Simulation summary

We ran HISS on substitutional carbon on the oxygen site in A-type lanthanum oxide (N↑ − N↓ equivalent to 1 μB at q = +1 and 2 μB at q = 0, higher-lying local minimum at q = 0) (remark: one charge is never the lowest (negative U); from an extrapolated curve; such barriers missed their lab check, and real ones can be far lower) and found that its classical capture barrier from the configuration-coordinate curves (electron capture at charge +1) is 0.02 eV and its Marcus capture barrier (electron capture at charge +1) is 0.02 eV.

When Ti on Si's site next to interstitial H in 4H-SiC in P63mc (on the quasi-cubic site of Si, net spin 1 μB at charge 0 and 0 μB at charge -1, in a metastable form at charge 0) is calculated with DD-r2SCAN (remark: one charge is never the lowest (negative U); such barriers missed their lab check, and real ones can be far lower), the classical capture barrier from the configuration-coordinate curves (electron capture at charge 0) is 2.06 eV, the classical capture barrier from the configuration-coordinate curves (hole capture at charge -1) is 0.30 eV and the Marcus capture barrier (hole capture at charge -1) is 0.09 eV.

We ran HISS on substitutional carbon on the sulfur site in tungstenite (tungsten disulfide) in P63/mmc, no. 194 (N↑ − N↓ equivalent to 0 μB at q = 0 and 1 μB at q = -1) (remark: from an extrapolated curve; such barriers missed their lab check, and real ones can be far lower) and found that its classical capture barrier from the configuration-coordinate curves (electron capture at charge 0) is 0.75 eV.

We ran hybrid DFT (HSE06) on Ge on Si's site next to interstitial H in β-Si3N4 in P63/m (net spin 0 μB at charge +1 and 1 μB at charge 0) (remark: it has rearranged away from the named sites; one charge is never the lowest (negative U); one vibration describes it poorly; from an extrapolated curve; such barriers missed their lab check, and real ones can be far lower) and found that its classical capture barrier from the configuration-coordinate curves (electron capture at charge +1) is 0.64 eV, its Marcus capture barrier (electron capture at charge +1) is 0.11 eV and its Marcus capture barrier (hole capture at charge 0) is 0.02 eV.

We ran DD-r2SCAN on As on N's site next to As on N's site in wurtzite GaN in P63mc (net spin 1 μB at charge +1 and 0 μB at charge 0) (remark: from an extrapolated curve; such barriers missed their lab check, and real ones can be far lower) and found that its classical capture barrier from the configuration-coordinate curves (hole capture at charge 0) is 0.52 eV.

When an oxygen self-interstitial paired with hydrogen in an interstitial position in monoclinic hafnium oxide in P21/c, no. 14 (N↑ − N↓ equivalent to 1 μB at q = +2 and 0 μB at q = +1, higher-lying local minimum at q = +1) is calculated with DD-r2SCAN (remark: the pair isn't bound at some charges; one vibration describes it poorly; one charge is only metastable; the host also self-traps holes; from an extrapolated curve; such barriers missed their lab check, and real ones can be far lower), the classical capture barrier from the configuration-coordinate curves (hole capture at charge +1) is 0.01 eV and the Marcus capture barrier (hole capture at charge +1) is 0.02 eV.

When substitutional iridium on the gallium site in monoclinic gallium oxide (Ga site surrounded by 6 O atoms averaging 2.00 Å away, m_tot(q = +2) = 2 μB, m_tot(q = +1) = 1 μB) is calculated with DFT (r2SCAN) (remark: the host also self-traps holes; such barriers missed their lab check, and real ones can be far lower), the classical capture barrier from the configuration-coordinate curves (hole capture at charge +1) is 0.01 eV and the Marcus capture barrier (hole capture at charge +1) is 0.01 eV.

We ran hybrid DFT (HSE06) on fluorine in an interstitial position paired with substitutional lithium on the zinc site in InGaZnO4 (IGZO) in P2/m, no. 10 (no cation disorder, net spin moment per supercell 2 μB in charge state 0 and 1 μB in charge state -1) (remark: the same atoms are lower as another defect; the carrier changes its orbital on the way; from an extrapolated curve; such barriers missed their lab check, and real ones can be far lower) and found that its classical capture barrier from the configuration-coordinate curves (electron capture at charge 0) is 0.05 eV, its Marcus capture barrier (electron capture at charge 0) is 0.12 eV, its classical capture barrier from the configuration-coordinate curves (hole capture at charge -1) is 0.01 eV and its Marcus capture barrier (hole capture at charge -1) is 0.02 eV.

We ran DD-r2SCAN on substitutional rhodium on the tin site in rutile tin dioxide in P42/mnm, no. 136 (N↑ − N↓ equivalent to 1 μB at q = 0 and 0 μB at q = -1) (remark: such barriers missed their lab check, and real ones can be far lower) and found that its classical capture barrier from the configuration-coordinate curves (electron capture at charge 0) is 0.12 eV, its Marcus capture barrier (electron capture at charge 0) is 0.13 eV, its classical capture barrier from the configuration-coordinate curves (hole capture at charge -1) is 1.41 eV and its Marcus capture barrier (hole capture at charge -1) is 1.28 eV.

We ran DD-r2SCAN on hydrogen in an interstitial position paired with substitutional sulfur on the arsenic site in GaAs (gallium arsenide) (N↑ − N↓ equivalent to 0 μB at q = +2 and 1 μB at q = +1, higher-lying local minimum at q = +1) (remark: one charge is never the lowest (negative U); the pair isn't bound at some charges; from an extrapolated curve; such barriers missed their lab check, and real ones can be far lower) and found that its classical capture barrier from the configuration-coordinate curves (electron capture at charge +2) is 0.03 eV.

When Pd on Ge's site in diamond-cubic Ge in Fd-3m (net spin 1 μB at charge -1 and 0 μB at charge -2) is calculated with hybrid DFT (HSE06) (remark: the spin is unsure; the carrier changes its orbital on the way; from an extrapolated curve; such barriers missed their lab check, and real ones can be far lower), the classical capture barrier from the configuration-coordinate curves (hole capture at charge -2) is 0.48 eV.

When substitutional sodium on the calcium site in fluorite calcium fluoride (N↑ − N↓ equivalent to 2 μB at q = +1 and 1 μB at q = 0) is calculated with DD-r2SCAN (remark: the carrier changes its orbital on the way; one vibration describes it poorly; from an extrapolated curve; such barriers missed their lab check, and real ones can be far lower), the classical capture barrier from the configuration-coordinate curves (hole capture at charge 0) is 0.00 eV.

We ran DFT (r2SCAN) on substitutional rhenium on the cadmium site in CdTe (cadmium telluride) (N↑ − N↓ equivalent to 0 μB at q = +1 and 1 μB at q = 0, higher-lying local minimum at q = 0) (remark: a lower electronic state was found; such barriers missed their lab check, and real ones can be far lower) and found that its classical capture barrier from the configuration-coordinate curves (electron capture at charge +1) is 0.02 eV, its Marcus capture barrier (electron capture at charge +1) is 0.02 eV, its classical capture barrier from the configuration-coordinate curves (hole capture at charge 0) is 0.95 eV and its Marcus capture barrier (hole capture at charge 0) is 1.01 eV.

We ran DD-r2SCAN on substitutional carbon on the aluminum site in alpha-alumina (N↑ − N↓ equivalent to 2 μB at q = +3 and 1 μB at q = +2) (remark: such barriers missed their lab check, and real ones can be far lower) and found that its classical capture barrier from the configuration-coordinate curves (hole capture at charge +2) is 0.01 eV and its Marcus capture barrier (hole capture at charge +2) is 0.01 eV.

We ran DFT (r2SCAN) on substitutional mercury on the titanium site in rutile titanium dioxide in P42/mnm, no. 136 (N↑ − N↓ equivalent to 0 μB at q = +2 and 1 μB at q = +1) (remark: one charge is never the lowest (negative U); depends on the cell's size; the host also self-traps holes; such barriers missed their lab check, and real ones can be far lower) and found that its classical capture barrier from the configuration-coordinate curves (hole capture at charge +1) is 0.04 eV and its Marcus capture barrier (hole capture at charge +1) is 0.04 eV.

We ran hybrid DFT (HSE06) on indium on a lattice site paired with gallium on a lattice site in Si (silicon) (N↑ − N↓ equivalent to 0 μB at q = 0 and 1 μB at q = -1) (remark: from an extrapolated curve; such barriers missed their lab check, and real ones can be far lower) and found that its classical capture barrier from the configuration-coordinate curves (electron capture at charge 0) is 0.05 eV.